Calculated properties

When interstitial Cl in GeAsSe (space group Pnna) is calculated with G0W0@r2SCAN + r2SCAN+rVV10 relaxation energies (remark: a lower state may be missing; a charge may not be stable; not converged with the cell's size; not checked against measurements), the donor level (+1/0) above Ev is 1.44 eV and the acceptor level (0/−1) above Ev is 1.38 eV.